Calculations on trigonal V2SiMoC4 (P3m1) ((0001) biaxial strain, ε = -1.5%) with DFT-r2SCAN yield a lowest Γ-point phonon frequency excluding acoustic modes (imaginary reported as negative) of 73.81 1/cm.
Calculations on β-Al2TiO5 (Cmcm) (uniaxial strain ∥ [010]: -1.2%) with DFT-r2SCAN yield a lowest Γ-point phonon frequency excluding acoustic modes (imaginary reported as negative) of 172.8 1/cm, an ε_∞ (isotropic average) of 3.848 and a polarization-averaged long-wavelength refractive index of 1.962. Experimentally, unstrained Al2TiO5 (Cmcm) has a refractive index of 2.06 (at 589 nm, greatest principal value).
With MACE-MPA-0 (machine-learned potential), we obtain for tetragonal In2NBi (P4/nmm) a lowest Γ-point phonon frequency excluding acoustic modes (imaginary reported as negative) of -36.88 1/cm.
Calculations on monoclinic Sc4Si3GeO14 (Pm) with DFT-PBEsol yield a lowest Γ-point phonon frequency excluding acoustic modes (imaginary reported as negative) of 136.1 1/cm, an ε_∞ (isotropic average) of 3.878 and a polarization-averaged long-wavelength refractive index of 1.969.
With DFT-PBEsol, we obtain for tetragonal Ta2RhNiCu2Al2 (P-4m2) a lowest Γ-point phonon frequency excluding acoustic modes (imaginary reported as negative) of 50.08 1/cm, an e-ph resistivity at 300 K (I ∥ ab) of 51.94 μΩ-cm, a ρ_ph(300 K) along c of 59.12 μΩ-cm, a λ_e-ph of 0.448 and an electron mean free path λ (300 K) of 4.035 nm.
With DFT-PBEsol, we obtain for cubic CsRbHgTe (F-43m) a lowest Γ-point phonon frequency excluding acoustic modes (imaginary reported as negative) of 31.32 1/cm, an ε_∞ (isotropic average) of 6.572, a threshold energy for strong absorption (10 per micrometer) of 2.030 eV, an optical reflectivity at a wavelength of 589 nm of 39.44 %, a n(589 nm) of 4.195 and a n(193 nm) of 1.845.
With DFT-PBEsol, we obtain for orthorhombic Sc4Bi2AsTe (Cmmm) a lowest Γ-point phonon frequency excluding acoustic modes (imaginary reported as negative) of 61.98 1/cm.
With r2SCAN+D3(BJ), we obtain for monoclinic ScBr2I (C2/m) (at a pressure of 2 GPa) a lowest Γ-point phonon frequency excluding acoustic modes (imaginary reported as negative) of 51.11 1/cm.
With SevenNet-0 (machine-learned potential), we obtain for cubic Laves phase YbCo2 ((001) biaxial strain, ε = +1%) a lowest Γ-point phonon frequency excluding acoustic modes (imaginary reported as negative) of -62.08 1/cm.
With DFT-r2SCAN, we obtain for rhombohedral Ge3C (R-3m) (in the unit cell of Si3C) a lowest Γ-point phonon frequency excluding acoustic modes (imaginary reported as negative) of 23.58 1/cm.
Calculations on tetragonal NiCuAl2 (P4/mmm) with AM05 yield a lowest Γ-point phonon frequency excluding acoustic modes (imaginary reported as negative) of 84.74 1/cm.
Calculations on tetragonal MnSi2 (I4/mcm) with DFT-r2SCAN yield a lowest Γ-point phonon frequency excluding acoustic modes (imaginary reported as negative) of 122.5 1/cm.
Calculations on W2CuAl (Pmmm) with BEEF-vdW yield a lowest Γ-point phonon frequency excluding acoustic modes (imaginary reported as negative) of -37.19 1/cm.
Calculations on rhombohedral MoBr6 (R-3) (at a pressure of 4 GPa) with DFT (LDA) yield a lowest Γ-point phonon frequency excluding acoustic modes (imaginary reported as negative) of 67.56 1/cm.
Calculations on tetragonal MgF2 with DFT-PBEsol yield a lowest Γ-point phonon frequency excluding acoustic modes (imaginary reported as negative) of 83.30 1/cm, a mean phonon thermal conductivity κ_ph at a temperature of 300 K of 20.16 W/m·K, a lattice thermal conductivity κ_⊥ (normal to c) at 300 K of 16.75 W/m·K, a phonon thermal conductivity along the c-axis at 300 K of 26.97 W/m·K and an average κ_L at 300 K (isotopically pure) of 20.44 W/m·K. Measurements on MgF2 (P42/mnm) find a thermal conductivity of 15 W/(m K) (293 K), a thermal conductivity of 21 W/(m K) (single crystal, in the basal plane) and a thermal conductivity of 30 W/(m K) (single crystal, along c).
With MACE-MPA-0 (machine-learned potential), we obtain for orthorhombic BaYAuTe3 (Cmcm) a lowest Γ-point phonon frequency excluding acoustic modes (imaginary reported as negative) of 10.61 1/cm.